First-principles data

SnGa$_3$Ir$_2$Ca$_2$ in Cm; DFT-r2SCAN; ratio of absorption cross-section to particle volume for a small sphere suspended in water at wavelengths of 400 to 700 nm: 21 μm²/μm³; ratio of absorption cross-section to particle volume for a small sphere suspended in water at wavelengths of 700 to 1350 nm: 5.9 μm²/μm³
WMnIr6 in P4/mmm; DFT-r2SCAN; G: 211 GPa; Young's modulus of elasticity: 521 GPa; negative ratio of transverse to axial strain: 0.24; D$_{calc}$: 20.3 g cm⁻³; B: 330 GPa; universal anisotropic index: 0.38
Sn$_3$BiTe$_4$ in R$\bar{3}$m; r2SCAN+rVV10; unscreened plasma frequency: 4.56 eV; Fermi velocity v$_F$ (rms): 7.06 ×10⁵ m/s; ρ$_{0λ}$ product: 18.2 ×10⁻¹⁶ Ω m²; plasma frequency along the direction where it is lowest: 3.34 eV; maximum Drude plasma frequency: 5.06 eV; best-axis ρλ: 15.1 ×10⁻¹⁶ Ω m²
C$_8$H$_{12}$FNO$_4$S in P$\bar{1}$; r2SCAN+rVV10; stiffness matrix element C$_{45}$: 1.6 GPa; stiffness matrix element C$_{46}$: 0.1 GPa; stiffness matrix element C$_{56}$: -1.6 GPa
GaCoTa in P$\bar{6}$2m; DFT-r2SCAN; solar-weighted absorptance of an optically thick sample: 45 %; daylight transmittance of a 10 nm film: 14 %; hyperbolic spectral bandwidth Δ(ħω): 0.00 eV; mean imaginary part of the interband dielectric function from 800 to 2500 nm: 20
Ca4BiAsI2 in P2/m; r2SCAN+rVV10 shifted to the HSE06 gap; n$_∞$: 2.51; optical permittivity ε$_{opt}$: 6.32; refractive index at 589 nm: 2.92; long-wavelength birefringence: 0.051; 589 nm birefringence: 0.188; direct absorption onset at α = 1 μm⁻¹: 1.94 eV
MoMnMg$_2$O$_6$ in P1; r2SCAN+U; Mn 3d electron count per atom (filled states): 4.9; occupied Mn 3d band center relative to the valence band maximum: -4.19 eV; Mo 4d electron count per atom (filled states): 3.5; occupied Mo 4d band center relative to the valence band maximum: -5.19 eV; O 2p electron count per atom (filled states): 5.1; occupied O 2p band center relative to the valence band maximum: -4.02 eV
C$_{10}$H$_{14}$O$_3$Se in P$\bar{1}$; r2SCAN+rVV10 shifted to the HSE06 gap; direct absorption onset at α = 1 μm⁻¹: 5.57 eV; calculated energy difference ΔE (absorption onset minus band gap): 0.88 eV; direct absorption onset at α = 10 μm⁻¹: 6.22 eV; absorption coefficient at 589 nm from direct transitions: 0.00 per μm; photovoltaic efficiency limit of a 0.5 μm film from direct optical transitions: 0.0 %